Computed values

Crystal & Space group & System & Method & Remark & Result \\
\hline
bixbyite In$_{2}$O$_{3}$ & - & gold atom occupying an indium lattice site, at the In site with 6 O neighbors (average distance 2.18 Å), spin moment 1 μB in the +1 charge state and 0 μB in the 0 charge state, with the 0 charge state in a metastable structure & HISS & one charge is never the lowest (negative U); the host also self-traps holes; such barriers missed their lab check, and real ones can be far lower & hole capture barrier E$_{b}$ (classical, CCD, initial charge state q = 0) 0.11 eV; Marcus barrier for valence-band hole capture by the 0 charge state 0.06 eV \\
clean Si(001)-2×1 & - & band of the bend of GeH bonded to Ge and two Si (2 modes per cell) at the reacting site after the step Ge2H6(g) → Ge2H5* + H* (at the two atoms of one dimer (bare Ge and bare Ge)), 2.4 nm² cell & PBEsol & not checked against measurements; the product may have lower forms & per-cell infrared absorption intensity for light polarized normal to the surface 0.3 km/mol \\
bare wurtzite ZnO(10-10) & - & F atom (in F5W; bonded to W; F-W 1.87 Å) of the adsorbed product of the step WF6 → WF5* + F*, coverage 0.75 per nm² & r²SCAN on r²SCAN+rVV10 geometries & the product may have lower forms; less sure, as electrons probably drifted into a level that the hole pulls down & final-state Bader charge of F, including the core-hole charge 0.05 e; ΔN$_{Bader}$ of the adsorbate (core-hole state minus ground state, overestimates charge transfer) 0.46 \\
α-quartz GeO$_{2}$ & - & sulfur atom occupying an oxygen lattice site, charge +1, spin 1/2, about C1 symmetry, nucleus: O with 2 Ge at 1.74 to 1.75 Å, 2.94 Å from the atom with the most spin & r²SCAN on HSE06 geometries & a lower, rearranged state exists; in a test radical the isotropic part was over 25% off the all-electron value & ¹⁷O isotropic hyperfine coupling constant -2.73 MHz; ¹⁷O anisotropic HFCC A$_{aniso}$ (A∥ = A$_{iso}$ + 2A_aniso) -5.04 MHz \\
vapor-phase abstraction reaction of RhH(PF$_{3}$)$_{4}$ with oxygen atoms producing Rh(PF$_{3}$)$_{4}$ and OH & - & - & ωB97X-D3(BJ) & - & first product's Hirshfeld charge on rhodium -0.02 e; O-H distance (new bond, second product) 0.98 angstrom; Mayer bond order (MBO) of the newly formed O–H bond in the second product 0.99; O Hirshfeld charge (product 2) -0.17 e \\
short-circuited TiN(111)/Pca2_1-Hf$_{0.5}$Zr$_{0.5}$O$_{2}$(001)/TiN(111) heterostructure with each electrode terminated by its Ti plane & - & 8 cation planes thick, ordered alloy, rock-salt TiN strained to fit the film, abrupt single-domain model, polarization counted from cubic fluorite, with Zr in place of all the outermost cations at its top interface, polarized toward the top interface & RPBE on r²SCAN+rVV10 geometries & not checked against measurements & out-of-plane E-field in the film (negative if depolarizing) -2.4 MV/cm \\
InGaZnO4 & P2/m & Al on Zn's site next to Li on Zn's site, Ga and Zn ordered in rows, charge +1, spin 1/2, about C1 symmetry, nucleus: In with 6 O at 2.15 to 2.26 Å, 3.12 Å from the atom with the most spin & PBEsol on HSE06 geometries & - & quadrupolar coupling constant C$_{Q}$ of ¹¹⁵In 200 MHz; Voronoi spin population of the atom -0.002 electrons \\
GaAlAs$_{2}$ (P-4m2) with a substitutional Be concentration of 3.4×10²⁰/cm³ (3.12% of Ga lattice sites) & - & ordered alloy, periodically repeated neutral dopants, lattice constants fixed at the undoped r2SCAN values, no SOC & TASK on r²SCAN geometries & the same calculation in HSE06 missed its lab check & calculated carrier-induced bandgap shift at matched hole density (undoped host, uniform neutralising background) 0.007 eV; Drude effective mass of the pure host with as many valence-band holes on a homogeneous negative background 0.465 mₑ; unscreened plasma frequency ħω_p (undoped host, same hole density, compensating jellium) 1.01 eV \\
Ca/Ta co-substituted Pca2₁ ZrO$_{2}$ (Ca on 6.25% of cation sites, Ta on 12.5% of cation sites) & - & fully relaxed, one Zr$_{26}$Ta$_{4}$Ca$_{2}$O$_{64}$ special quasirandom structure (SQS), single-domain, x_1 along the long axis and x_3 along P, with P referenced to fluorite & r²SCAN+rVV10 & not checked against measurements & piezoelectric modulus e$_{33}$ -1.51 C m⁻²; piezoelectric modulus e$_{31}$ -1.64 C m⁻²; piezoelectric modulus e$_{32}$ -1.79 C m⁻²; piezoelectric modulus e$_{15}$ -0.12 C m⁻²; piezoelectric modulus e$_{24}$ 1.06 C m⁻² \\
single gallium atom on the (111) face of iridium & - & - & PBEsol & the same calculation in r2SCAN+rVV10 missed its lab check on barriers & hopping barrier along the easiest diffusion direction 0.144 eV \\
alpha-SnO & No. 129 & hydrogen interstitial adjacent to the hydrogen interstitial, charge 0, C4v symmetry, local vibrational mode: the highest of 3, mainly a stretch of H-H & r2SCAN & - & isotope shift of the harmonic frequency on replacing both H atoms of the defect with D -1189.9 cm^-1; ν(H)/ν(D) (harmonic, H → D at both defect H atoms) 1.414 \\
Cl-doped 2H-MoSe$_{2}$ (P63/mmc) with 2.08% of Se sites substituted (6.7×10²⁰ cm⁻³) & - & bulk layered crystal, periodic neutral dopants, undoped r2SCAN+rVV10 lattice, site symmetry 3m, no SOC & LAK on r²SCAN+rVV10 geometries & not checked against measurements; another form is close in energy, and other methods may prefer it; its carriers are neither clearly free nor bound; the conduction band edge is ill-defined & doping-induced shift of the lowest majority-spin CBM sublevel -0.216 eV; spectral weight of the lowest level arising from conduction-band-edge splitting in the majority-spin channel 24 %; shift of the second-lowest majority-spin component of the split CBM relative to the undoped CBM -0.052 eV; spectral weight of the second-lowest level into which the conduction band edge splits, majority spin 17 %; doping shift of the third-lowest level of the split conduction-band edge in the majority-spin channel -0.006 eV; third-lowest split CB-edge level spectral weight, majority spin 46 % \\
gas-phase ligand-exchange reaction BBr$_{3}$ + SiH$_{2}$I$_{2}$ → BBr$_{2}$I + SiH$_{2}$BrI & - & - & transition-state theory with Eckart tunneling on r²SCAN-D4//ωB97X-D3(BJ) & not checked against measurements & log10 of the bimolecular rate constant in cm³/(molecule·s) at 100 °C (high-pressure limit) -31.0; log10 of the bimolecular rate constant in cm³/(molecule·s) at 200 °C (high-pressure limit) -27.7; log10 of the bimolecular rate constant in cm³/(molecule·s) at 300 °C (high-pressure limit) -25.5; log10 of the bimolecular rate constant in cm³/(molecule·s) at 400 °C (high-pressure limit) -23.9 \\
α-cristobalite SiO2(101) with 4.9 single silanols per nm² & - & O atom (in C2H6AlO; bonded to C and Al; accepting an H bond from O) of the adsorbed product of the step O-AlMe2* + N2O → O-AlMe(OMe)* + N2 (earlier: AlMe3 monomer binds at O-H and loses Me as CH4), coverage 0.61 per nm² & HSE06 ΔSCF on r²SCAN+rVV10 geometries & not checked against measurements; the product may have lower forms & E$_{B}$(O 1s) − E$_{B}$(O 1s, O bonded to N in N$_{2}$O gas) -4.53 eV \\
gaseous HfCp2H & - & name: bis(cyclopentadienyl)hydridohafnium & binary-encounter-Bethe (BEB) theory on G0W0 levels//ωB97X-D3(BJ) & not checked against measurements & σ$_{ion}$ (total, electron impact, 8 eV) 0.688 Å²; σ$_{ion}$ (total, electron impact, 10 eV) 1.90 Å²; σ$_{ion}$ (total, electron impact, 12 eV) 4.07 Å²; σ$_{ion}$ (total, electron impact, 15 eV) 7.73 Å²; σ$_{ion}$ (total, electron impact, 20 eV) 14.1 Å²; σ$_{ion}$ (total, electron impact, 30 eV) 23.0 Å² \\
dangling bond on a Ga atom bonded to three N, with F added, near the interface of Al$_{2}$O$_{3}$ on Al$_{0.25}$Ga$_{0.75}$N(0001) & - & at a depth of 0.8 Å in Al$_{0.25}$Ga$_{0.75}$N, measured from interface 1 between its Ga face (0001) and Al$_{2}$O$_{3}$ & r2SCAN & one site in one model; the site was built around H, so may be tight; a lower structure may be missing; the passivant also bonds to other atoms; not checked against measurements & E$_{b}$,F (positive if bound) w.r.t. interstitial F 5.1 Å into Al$_{0.25}$Ga$_{0.75}$N at E$_{F}$ = E$_{V}$(Al$_{0.25}$Ga$_{0.75}$N) 3.69 eV \\
Ag at the Ir(111)/3C-SiC(111) coincidence interface with Si-terminated SiC & - & solute coverage 1 atom per 0.77 nm², 4:3 coincidence cell, 30° rotation, SiC strained 1.9% and 1.9% & RPBE & the same calculation in r2SCAN missed its lab check; an idealized interface, with no sites tried inside the SiC; the conductor would break within itself first & solute-induced change in the work of separation per solute atom in the Rice-Wang model, solute on the Ir side after fracture (negative = embrittling) -0.51 eV \\
ScAl$_{7}$N$_{8}$ & No. 8 & boron atom occupying a scandium lattice site, alloy with ordered site occupancies & HSE06 & - & zero-phonon line (ZPL) for electron capture at q = +1 4.53 eV; relaxation energy for electron capture in charge state +1 1.38 eV; mean phonon energy of the q → q − 1 electron-capture transition with q = +1 59 meV; lower bound on the HR factor for electron capture at charge +1 23.3; classical ΔE$_{b}$ for nonradiative electron capture at charge +1 1.80 eV; emission maximum assuming radiative electron capture by a center of charge +1 3.15 eV \\
ZrSiO4 & I41/amd & Re on Si's site & DD-RSH-CAM & spin-orbit coupling matters here, and is left out; less sure for a partly filled d or f shell & (+3/+2) level relative to the valence band maximum 2.34 eV; (+3/+2) level's depth below the conduction band minimum 5.65 eV; (+2/+1) level relative to the valence band maximum 3.11 eV; (+2/+1) level's depth below the conduction band minimum 4.89 eV; (+1/0) level relative to the valence band maximum 4.49 eV; (+1/0) level's depth below the conduction band minimum 3.51 eV \\
V_O defect in the interface region of a-Al$_{2}$O$_{3}$ on a-SiO$_{2}$ & - & 1.2 Å into the a-Al$_{2}$O$_{3}$ from interface 2 & HSE06 & one site in one model; the glass itself may hold the carrier; this method missed its lab check & E$_{t}$ − E$_{v}$ (-1/-2), a-Al$_{2}$O$_{3}$ 5.35 eV \\
TiO$_{2}$:Mg,Sb (α-PbO$_{2}$ type, 1 Mg_Ti + 2 Sb_Ti per 16 f.u.) & - & lowest-energy configuration found, zero stress & LDA & the same calculation in r2SCAN+rVV10 missed its lab check; the rutile cell can't hold a distortion that may lower it; these methods wrongly put other TiO2 phases below rutile; the α-PbO2-type cell's phonons weren't tested & total energy referenced to the rutile polymorph -15.7 meV per formula unit \\
gaseous ScCl2(NiPr2)⁺ & - & doublet, cation of: dichloro(diisopropylamido)scandium & ωB97X-D3(BJ) & - & distance from central Sc to ligand Cl 2.244 angstrom; r(Sc-N) 2.138 angstrom; θ_Cl-Sc-Cl 131 °; Cl–Sc–N interatomic angle 115 ° \\
pristine Ta(110) & - & surface Ta atom (bonded to H and 10 Ta; level with the adsorbate-free surface's top heavy atom) beside reacted AlMe2Cl (split into C2H5Al (on Ta), H (on Ta) and Cl (on Ta)), adsorbed at an areal density of 0.81/nm² & r²SCAN on r²SCAN+rVV10 geometries & other products may be lower & Ta Bader charge (ground state) 0.14 e; final-state Bader charge of Ta, including the core-hole charge -0.58 e \\
a-In–Ga–Zn–O with cation ratio In:Ga:Zn = 3:1:1 & - & In atom (bonded to 6 O; 3.88 Å from the defect) at an O vacancy with one H 3.9 Å away (charge +1; as H on metal; the missing O was bonded to 1 In and 3 Zn; the metals nearest to the vacant site are Zn at 2.0 Å, Zn at 2.1 Å, Zn at 2.4 Å, In at 2.5 Å and In at 3.0 Å) & r2SCAN & not checked against measurements; a learned potential made the glass; without the cell's charged background, about 0.2 eV higher per unit of positive charge; with the core hole its sign may differ & In 1s BE shift (initial state only) vs. mean In BE of the defect-free film -0.13 eV; initial-state In 1s core-level binding energy shift relative to the same atom in the defect-free structure 0.13 eV \\